{"formula": "LaPtAl5", "sg": "P4/mmm", "xc": "DFT (r2SCAN)", "wavelength of the dip in R(λ) [nm]": 580, "minimum reflectance of the dip [%]": 49}
{"formula": "ZnSe", "sg": "R3m", "xc": "DFT (r2SCAN)", "elastic modulus c11 [GPa]": 108, "elastic modulus c12 [GPa]": 48.6, "elastic modulus c13 [GPa]": 36.9, "elastic modulus c33 [GPa]": 125, "elastic modulus c44 [GPa]": 25.1, "elastic modulus c14 [GPa]": 3.4}
{"formula": "Y2Pt9Sn", "sg": "P4/mmm", "xc": "DFT (r2SCAN)", "Vzz at the Y nucleus [×10²¹ V/m²]": 0.41, "Y-site field-gradient asymmetry parameter": 0.00, "Vzz at the Sn nucleus [×10²¹ V/m²]": -0.78, "Sn-site field-gradient asymmetry parameter": 0.00}
{"formula": "Ba4GaI2Br", "sg": "P2/m", "xc": "r²SCAN+rVV10", "Vzz at the Ga nucleus [×10²¹ V/m²]": 7.72, "Ga-site field-gradient asymmetry parameter": 0.33, "Ga NQCC (absolute value) [MHz]": 31.9, "max. NQR freq. (Ga) [MHz]": 16.3, "Vzz at the Br nucleus [×10²¹ V/m²]": -3.56, "Br-site field-gradient asymmetry parameter": 0.56}
{"formula": "RbMnP3O9", "sg": "R3", "xc": "r²SCAN+U", "net magnetic moment μ [μB per atom]": 0.00}
{"formula": "Pd3Cu4Ag", "sg": "I4/mmm", "xc": "DFT (r2SCAN)", "interband imaginary permittivity ε″ at 3 eV": 9.2, "interband imaginary permittivity ε″ at 5 eV": 5.9}
{"formula": "Ba2Pt4InBi3", "sg": "P-4m2", "xc": "r²SCAN+rVV10", "Ba 5d contribution to N(EF) in states per eV per Ba atom": 0.60, "Pt 5d contribution to N(EF) in states per eV per Pt atom": 0.39, "In 5s contribution to N(EF) in states per eV per In atom": 0.076, "In 5p contribution to N(EF) in states per eV per In atom": 0.64, "Bi 6s contribution to N(EF) in states per eV per Bi atom": 0.054, "Bi 6p contribution to N(EF) in states per eV per Bi atom": 0.52}
{"formula": "Sc4Rh3Ir", "sg": "I4/mmm", "xc": "DFT (r2SCAN)", "E_form [eV atom⁻¹]": -1.09}
{"formula": "Zr3RhPt2ZnAl2", "sg": "Amm2", "xc": "DFT (r2SCAN)", "mean Zr Bader volume [Å3]": 13.8, "mean Rh Bader volume [Å3]": 27.1, "mean Pt Bader volume [Å3]": 28.0, "mean Zn Bader volume [Å3]": 15.1, "mean Al Bader volume [Å3]": 8.7}
{"formula": "Sr2Ir3Al9", "sg": "Cmcm", "xc": "DFT (r2SCAN)", "iridium 5d occupation number per atom": 8.2, "occupied Ir 5d band centre relative to EF [eV]": -3.04, "aluminum 3p occupation number per atom": 2.2, "occupied Al 3p band centre relative to EF [eV]": -3.40}
{"formula": "Rh4Zn2AlSn", "sg": "P4/mmm", "xc": "DFT (r2SCAN)", "reflectivity (450 nm) [%]": 48, "reflectivity (550 nm) [%]": 52, "reflectivity (633 nm) [%]": 50, "reflectivity (650 nm) [%]": 50}
{"formula": "La2Y2CBi2", "sg": "I4/mmm", "xc": "r²SCAN+rVV10", "m(La) [Bohr magnetons]": 0.10, "m(Y) [Bohr magnetons]": 0.06, "m(C) [Bohr magnetons]": -0.03}